| compound | system | functional | remark | electric quadrupole coupling constant C_Q of the O-17 nucleus [MHz] |
|---|---|---|---|---|
| amorphous In-Ga-Zn oxide (In:Ga:Zn = 2:1:3) | O atom (bonded to 2 In and 2 Zn; to 1 In and 3 Zn without the defect; 3.52 Å from the defect) at an O vacancy holding two H (charge +2; as one H on metal and a hydroxyl; the missing O was bonded to 1 Ga and 3 Zn; nearest metals Zn at 1.9 Å, Zn at 2.0 Å, Zn at 2.3 Å, Ga at 3.1 Å and Zn at 3.4 Å) | HSE06 on r2SCAN geometries | such values missed their lab check; a learned potential made the glass | 2.10 |